DFT results

Calculations on Cr5N6 (P63/mcm) with r²SCAN yield a net spin moment of 0.0 μB/atom.
Calculations on AgZn2RhO4 (P-3m1) with HSE yield a net spin moment of 0.0 μB/atom.
With r2SCAN+rVV10, we obtain for TaNb2Sb (P4/nmm) a net spin moment of 0.0 μB/atom.
Calculations on Pd6AsS (Pmc21) with HSE yield a net spin moment of 0.0 μB/atom.
Calculations on CsSc4FeOsTe2 (P4/mmm) with r²SCAN yield a net spin moment of 0.0 μB/atom.
Calculations on 1T-HfSe2 with r2SCAN+rVV10 yield a net spin moment of 0.0 μB/atom.
Calculations on MgNi14In4SbN4 (P21/m) with revTPSS yield a net spin moment of 0.0 μB/atom.
With r2SCAN+rVV10, we obtain for Tl2Zn5Te6 (P-4m2) a net spin moment of 0.0 μB/atom.
Calculations on Sr3SbBr3 (Pmma) with r²SCAN yield a net spin moment of 0.0 μB/atom.
With HSE, we obtain for ZnBeO2 (Pna21) a net spin moment of 0.0 μB/atom.
Calculations on LaTeF (P4/nmm) with r2SCAN+rVV10 yield a net spin moment of 0.0 μB/atom.
With r²SCAN, we obtain for TaW2Mo (Fm-3m) a net spin moment of 0.0 μB/atom.
With HSEsol, we obtain for BeAl4GeN6 (P21) a net spin moment of 0.0 μB/atom.
With r2SCAN+U, we obtain for NiPtO3 (P-1) (remark: the magnetic order is undecided) a net spin moment of 0.4 μB/atom.
Calculations on MgNi2Sn (Fm-3m) with HSE yield a net spin moment of 0.0 μB/atom.
With r²SCAN, we obtain for NaTi2O3 (P-3m1) a net spin moment of 0.0 μB/atom.